Computed values

| Formula | Case | Theory | Remark | net QTAIM charge on the adsorbate [e] | Δφ on adsorption [eV] | ω_max of the adsorbate (harmonic) [1/cm] |
|---|---|---|---|---|---|---|
| MoO2(acac)2 adsorbed on Mo(321) precovered with 9.0 NH per nm² | 1.67 nm² cell, acac: acetylacetonate | rev-vdW-DF2 | the layer rearranges into a higher form than its reference, and a lower one may exist; the search may have missed a lower arrangement of the layer | -2.34 | 0.14 | 3108 |